Computed values

When the reaction O-Ga(NMe2)2* + H → O-Ga(NMe2)(NMeCH2)* + H2 (hydrogen abstraction by a radical; following O-H* + Ga(NMe2)3 → O-Ga(NMe2)2* + HNMe2; the grafted Ga is bonded to one O and one OH of the surface) on α-cristobalite SiO2(101) with single silanols (one OH per surface Si) at 4.9 per nm² (surface supercell of 1.63 nm²) is calculated with transition-state theory on ωB97M-V//r²SCAN+rVV10 (remark: not checked against measurements), the common logarithm of the barrier-crossing frequency per free site, in s⁻¹, from the gas at 1 Torr and 100 °C is 3.0, the common logarithm of the barrier-crossing frequency per free site, in s⁻¹, from the gas at 1 Torr and 200 °C is 3.5, the common logarithm of the barrier-crossing frequency per free site, in s⁻¹, from the gas at 1 Torr and 300 °C is 3.8 and the common logarithm of the barrier-crossing frequency per free site, in s⁻¹, from the gas at 1 Torr and 400 °C is 4.0.